| crystal | space group | system | functional | remark | workfunction [eV] |
|---|---|---|---|---|---|
| Hf2Si | I4/mcm | (101) surface, 6.0 Å film | DFT (LDA) | - | 3.69 |
| monoclinic Mg3CuCl8 | No. 10 | free-standing 2D crystal, 1L | PBE+D3(BJ) | - | 6.80 |
| Ba2AlSb | - | thin film exposing the (010) face, around 10 Å in thickness, indices relative to the ordered structure's axes, outermost Sb exchanged for As | DFT-PBEsol | - | 2.73 |
| monoclinic Ti2Ni2GeSi | No. 11 | (010) surface, 7.3 Å thick film | DFT (LDA) | - | 4.50 |
| hexagonal ZrS | No. 194 | (10-10) surface, 11.6 Å thick film | r²SCAN+SOC | - | 3.60 |
| rhombohedral Fe3Ni2 | No. 166 | (0001) surface, 12.3 Å thick film | DFT (LDA) | - | 3.69 |
| orthorhombic TiMo4 | No. 69 | (010) surface, 9.0 Å thick film | DFT-PBE | - | 4.57 |
| InGaNSb | Cm | sheet, 2 layers | rVV10 | doubtful | 4.64 |